F_i in an m-HfO2(010) stack with TiN(001) electrodes on both sides, in monoclinic HfO2, 9.2 Å from the outermost electrode plane at interface 1, 9.4×10¹³ cm⁻²
functional: DFT-HSE06
remark: one site in one model; the defect moves or rebonds away from this site
charge state at the electrode's Fermi level: -1 e
number of Bader electrons that the electrode gains from the defect: -0.48
length of the F atom's shortest bond, to Hf: 2.13 Å
Bader charge of the F atom: -0.81 e

an O vacancy in a stack of amorphous ZrO2 between TiN(001) electrodes with 5.2 more O per nm², 5.9 Å from the electrode's outer plane at interface 2, in the amorphous ZrO2, at a site bonded to 4 Zr, 8.6×10¹³ per cm²
functional: DFT-r2SCAN
remark: one site in one model
charge state at the electrode's Fermi level: 2 e
number of Bader electrons that the electrode gains from the defect: 0.69
shortest distance across the vacancy, Zr-Zr: 3.68 Å